When Li2CdSiSe2STe in Cm (+2.4% biaxial strain in the (001) plane, other dimensions held) is calculated with DFT (PBEsol), the E_strain is 7.376 meV atom⁻¹ and the average in-plane normal stress (+ tensile, − compressive) is 1.963 GPa.
We ran DFT-LDA on Pb2MgSnTe4 in R3m (+1% biaxial strain in the (11-20) plane) and found that its E_strain is 1.585 meV atom⁻¹ and its average in-plane normal stress (+ tensile, − compressive) is 0.854 GPa.
We ran BEEF-vdW on In3AlAs2Sb2 in Cmm2 (-0.5% uniaxial strain along [010]) and found that its E_strain is 0.164 meV atom⁻¹ and its axial stress under uniaxial loading (tensile positive) is -0.320 GPa.
When Ge4SnSSe4 in R3m (+0.75% uniaxial strain along [1-100]) is calculated with r2SCAN meta-GGA, the E_strain is 0.221 meV atom⁻¹ and the axial stress under uniaxial loading (tensile positive) is 0.400 GPa.
We ran DFT (PBEsol) on Ga5PAs4 in I-4m2 (+1.6% biaxial strain in the (001) plane) and found that its E_strain is 4.054 meV atom⁻¹ and its average in-plane normal stress (+ tensile, − compressive) is 1.798 GPa.
We ran r²SCAN+D3(BJ) on ordered GaTe0.5Se0.5 in R3m (+3% biaxial strain in the (0001) plane) and found that its E_strain is 14.60 meV atom⁻¹ and its average in-plane normal stress (+ tensile, − compressive) is 2.779 GPa.
We ran r2SCAN meta-GGA on BaSr5Si2O10 in Fmm2 (-3.6% biaxial strain in the (001) plane) and found that its E_strain is 21.58 meV atom⁻¹ and its average in-plane normal stress (+ tensile, − compressive) is -6.726 GPa.
We ran DFT (PBEsol) on GaAlB2N4 in Amm2 (-1.6% biaxial strain in the (001) plane) and found that its E_strain is 6.712 meV atom⁻¹ and its average in-plane normal stress (+ tensile, − compressive) is -8.163 GPa.
We ran r2SCAN meta-GGA on In7Sn2 in P-31m (+0.8% biaxial strain in the (11-20) plane) and found that its E_strain is 0.606 meV atom⁻¹ and its average in-plane normal stress (+ tensile, − compressive) is 0.568 GPa.
When Be3ZnSe4 in P-43m (+1.5% biaxial strain in the (110) plane) is calculated with r2SCAN meta-GGA, the E_strain is 4.124 meV atom⁻¹ and the average in-plane normal stress (+ tensile, − compressive) is 2.399 GPa.
When AlBN2 in P-4m2 (+1.5% biaxial strain in the (110) plane, other dimensions held) is calculated with DFT-LDA, the E_strain is 7.101 meV atom⁻¹ and the average in-plane normal stress (+ tensile, − compressive) is 9.309 GPa.
When NiAs-type ScTe in P63/mmc (-2% biaxial strain in the (11-20) plane) is calculated with MACE-MPA-0 (machine-learned potential), the E_strain is 7.838 meV atom⁻¹ and the average in-plane normal stress (+ tensile, − compressive) is -2.518 GPa.
We ran PET-OMat-S (machine-learned potential) on ScGaAl2N4 in Cmmm (+2.4% uniaxial strain along [100]) and found that its E_strain is 5.540 meV atom⁻¹ and its axial stress under uniaxial loading (tensile positive) is 7.548 GPa.
When CdSiPBi in I212121 (+2.4% uniaxial strain along [010], other dimensions held) is calculated with DFT (PBEsol), the E_strain is 3.870 meV atom⁻¹ and the axial stress under uniaxial loading (tensile positive) is 1.943 GPa.
We ran PET-OMat-S (machine-learned potential) on Sc3Zr2TiCo6 in Cmmm (-1.2% biaxial strain in the (001) plane) and found that its E_strain is 2.912 meV atom⁻¹ and its average in-plane normal stress (+ tensile, − compressive) is -2.507 GPa.
We ran PBEsol+D3 on CsRb3TeHI in Imm2 (+4.5% shear strain between [100] and [010]) and found that its E_strain is 1.721 meV atom⁻¹ and its shearing stress (τ) is 0.303 GPa.
When YAl3O6 in R3 (+2.25% uniaxial strain along [0001]) is calculated with BLYP, the E_strain is 3.890 meV atom⁻¹ and the axial stress under uniaxial loading (tensile positive) is 5.502 GPa.
When ordered In0.2Ga0.8Sb in R3m (+2.4% biaxial strain in the (0001) plane, other dimensions held) is calculated with DFT (PBEsol), the E_strain is 11.70 meV atom⁻¹ and the average in-plane normal stress (+ tensile, − compressive) is 2.488 GPa.
When BaScSiF in P4/nmm (+1.5% biaxial strain in the (100) plane) is calculated with r2SCAN meta-GGA, the E_strain is 3.043 meV atom⁻¹ and the average in-plane normal stress (+ tensile, − compressive) is 1.263 GPa.
When CdZn3Se4 in P-4m2 (+1.5% biaxial strain in the (110) plane, other dimensions held) is calculated with MS-PBEl, the E_strain is 5.376 meV atom⁻¹ and the average in-plane normal stress (+ tensile, − compressive) is 2.061 GPa.
We ran r2SCAN meta-GGA on Ba4O3 in P-43m (+1.2% biaxial strain in the (111) plane) and found that its E_strain is 1.490 meV atom⁻¹ and its average in-plane normal stress (+ tensile, − compressive) is 0.611 GPa.
We ran DFT (PBEsol) on In2Ga2As3Sb in P3m1 (+0.8% uniaxial strain along [1-100]) and found that its E_strain is 0.399 meV atom⁻¹ and its axial stress under uniaxial loading (tensile positive) is 0.574 GPa.
We ran PET-MAD-S 1.6 (machine-learned potential) on Nb2Pt in I4/mcm (+1.6% biaxial strain in the (001) plane, other dimensions held) and found that its E_strain is 13.70 meV atom⁻¹ and its average in-plane normal stress (+ tensile, − compressive) is 7.611 GPa.
When Sr2CaGaN3 in P4/mmm (+3.6% shear strain between [110] and [001]) is calculated with SOGGA, the E_strain is 2.365 meV atom⁻¹ and the shearing stress (τ) is 1.182 GPa.
We ran DFT (PBEsol) on silver nitrate in R-3c (+3% shear strain between [0001] and [11-20]) and found that its E_strain is 0.376 meV atom⁻¹ and its shearing stress (τ) is 0.314 GPa.
When SrMgAgSn2 in I-4m2 (+1.5% uniaxial strain along [001]) is calculated with SevenNet-l3i5 (machine-learned potential), the E_strain is 0.712 meV atom⁻¹ and the axial stress under uniaxial loading (tensile positive) is 0.543 GPa.
When ordered In0.5Al0.5Sb in P3m1 (-2.25% biaxial strain in the (0001) plane, other dimensions held) is calculated with N12, the E_strain is 12.37 meV atom⁻¹ and the average in-plane normal stress (+ tensile, − compressive) is -2.900 GPa.
We ran SOGGA11 on tantalum arsenide in I41md (+1.5% uniaxial strain along [001]) and found that its E_strain is 2.090 meV atom⁻¹ and its axial stress under uniaxial loading (tensile positive) is 2.533 GPa.
When AlSiP in R3m (+0.75% biaxial strain in the (11-20) plane) is calculated with DFT-LDA, the E_strain is 1.326 meV atom⁻¹ and the average in-plane normal stress (+ tensile, − compressive) is 1.381 GPa.
We ran DFT (PBEsol) on SnSSe in I41md (+1% uniaxial strain along [110]) and found that its E_strain is 0.338 meV atom⁻¹ and its axial stress under uniaxial loading (tensile positive) is 0.442 GPa.
We ran rSCAN on TaIrGe in F-43m (-1% biaxial strain in the (110) plane) and found that its E_strain is 4.309 meV atom⁻¹ and its average in-plane normal stress (+ tensile, − compressive) is -3.794 GPa.
We ran DFT (PBEsol) on Mg2CuAlSe4 in I-42m (+1.5% biaxial strain in the (100) plane) and found that its E_strain is 1.825 meV atom⁻¹ and its average in-plane normal stress (+ tensile, − compressive) is 0.818 GPa.